First-principles data

According to DD-PBE0 on HSE06 geometries, Mg on Hf's site next to Si on Hf's site in monoclinic HfO2 (space group P21/c) (charge -1, spin 1/2, about C1 symmetry, nucleus: Hf with 7 O at 2.03 to 2.33 Å, 3.51 Å from the atom with the most spin) (remark: this charge is never the stable one; the isotropic part lacks core polarization) has an isotropic ¹⁷⁷Hf hyperfine coupling a of -9.39 MHz and an axial ¹⁷⁷Hf hyperfine coupling b (A∥ = a + 2b) of 0.69 MHz.